Simulation summary

HSE06 run on GaBiTe in Cm finished: computed minimum vertical gap between the valence and conduction bands = 1.56 eV, computed band gap with SOC = 0.74 eV, computed min. direct gap (incl. SOC) = 0.76 eV
HSE06 run on ScAuSrTe3 in Cmcm finished: computed minimum vertical gap between the valence and conduction bands = 1.08 eV, computed band gap with SOC = 0.72 eV, computed min. direct gap (incl. SOC) = 0.88 eV
r2SCAN+U run on Mn2SrO4 in Pmmn finished: computed minimum vertical gap between the valence and conduction bands = 2.11 eV
HSE06 run on Sr2SbCl in I4_1/amd finished: computed minimum vertical gap between the valence and conduction bands = 1.40 eV, computed band gap with SOC = 1.35 eV, computed min. direct gap (incl. SOC) = 1.36 eV
r2SCAN+rVV10 run on AgYCaSe3 in P2_1/m finished: computed minimum vertical gap between the valence and conduction bands = 1.11 eV
HSE06 run on Pb4IF7 in Cmcm finished: computed minimum vertical gap between the valence and conduction bands = 4.26 eV, computed band gap with SOC = 3.44 eV, computed min. direct gap (incl. SOC) = 3.63 eV
HSE06 run on C10H9Br4N3Pt in P2_1/m finished: computed minimum vertical gap between the valence and conduction bands = 1.93 eV, computed band gap with SOC = 1.97 eV, computed min. direct gap (incl. SOC) = 1.97 eV
HSE06 run on Li5SbSe4 in Immm finished: computed minimum vertical gap between the valence and conduction bands = 1.90 eV, computed band gap with SOC = 1.45 eV, computed min. direct gap (incl. SOC) = 1.84 eV
HSE06 run on MgWF6 in R-3 finished: computed minimum vertical gap between the valence and conduction bands = 2.18 eV
HSE06 run on C20H14Br4N6O6 in P-1 finished: computed minimum vertical gap between the valence and conduction bands = 3.01 eV, computed band gap with SOC = 2.98 eV
r2SCAN+rVV10 run on C6H4CuN6O4 in C2/m finished: computed minimum vertical gap between the valence and conduction bands = 1.86 eV
HSE06 run on KLiPu2Cl8 in P2/m finished: computed minimum vertical gap between the valence and conduction bands = 3.65 eV
HSE06 run on C12H16N6O20Zn in P-1 finished: computed minimum vertical gap between the valence and conduction bands = 2.76 eV, computed band gap with SOC = 2.72 eV
HSE06 run on CsKTlSb in Amm2 finished: computed minimum vertical gap between the valence and conduction bands = 0.69 eV, computed band gap with SOC = 0.50 eV, computed min. direct gap (incl. SOC) = 0.54 eV
r2SCAN+rVV10 run on CuKI2Br6 in P-1 finished: computed minimum vertical gap between the valence and conduction bands = 0.24 eV, computed band gap with SOC = 0.00 eV
HSE06 run on HoIBr2 in C2/m (remark: 4f levels left out) finished: computed minimum vertical gap between the valence and conduction bands = 4.45 eV, computed band gap with SOC = 3.95 eV, computed min. direct gap (incl. SOC) = 4.33 eV
HSE06 run on Al2Te3 (aluminium telluride) in Cc finished: computed minimum vertical gap between the valence and conduction bands = 2.25 eV, computed band gap with SOC = 1.99 eV, computed min. direct gap (incl. SOC) = 2.22 eV [experiment: Al2Te3 (phase not stated): band gap = 2.5 eV; Al2Te3 (wurtzite, P63mc): optical gap = 2.2 eV (300 K)]
HSE06 run on Ca2Ge(PO4)2·2H2O in P-1 finished: computed minimum vertical gap between the valence and conduction bands = 5.46 eV, computed band gap with SOC = 5.18 eV
HSE06 run on UBeSrN3 in P2_1/m finished: computed minimum vertical gap between the valence and conduction bands = 2.76 eV
HSE06 run on UTlRbCl6 in P-31c finished: computed minimum vertical gap between the valence and conduction bands = 3.23 eV
r²SCAN run on NaPr(SeO4)2 in P-1 (remark: 4f levels left out) finished: computed minimum vertical gap between the valence and conduction bands = 4.55 eV
r2SCAN+rVV10 run on UH12C8O6 in P-1 finished: computed minimum vertical gap between the valence and conduction bands = 2.72 eV, computed band gap with SOC = 2.41 eV
HSE06 run on Mo2PmTlO8 in P4/nnc (remark: 4f levels left out) finished: computed minimum vertical gap between the valence and conduction bands = 4.60 eV, computed band gap with SOC = 4.53 eV, computed min. direct gap (incl. SOC) = 4.55 eV
r²SCAN run on Cd2BaCs2O4 in C2/m finished: computed minimum vertical gap between the valence and conduction bands = 2.01 eV